DFT results

Compound, Symmetry, Case, Method, Theoretical VBM–CBM gap [eV]
NaSrP, F-43m, -, hybrid DFT (HSE06), 2.32
Rh5Sb3, Cmmm, -, hybrid DFT (HSE06), 0.00
AuGa5Te8, P-42m, -, DFT (PBEsol), 0.21
InGaBi2S2, Cm, -, HSE06+D3(BJ), 0.76
CaHgO2, R-3m, -, TASK, 3.29
LaAlSi2, P-3m1, -, DFT (PBEsol), 0.00
K2ScCl5, P4/mmm, -, r²SCAN+D3(BJ)-ATM+SOC, 3.66
ScZr2HgN, P4/mmm, -, DFT (PBEsol), 0.00
Mg7HgO8, R-3m, -, hybrid DFT (HSE06), 2.67
RbIrS2, R-3m, at the lattice parameters of KIrS2, DD-RSH-CAM, 2.70
Ga4Te5S, Cm, -, r²SCAN+D3(BJ), 1.09
MgAg2SiSe4, I-4, -, WC, 1.06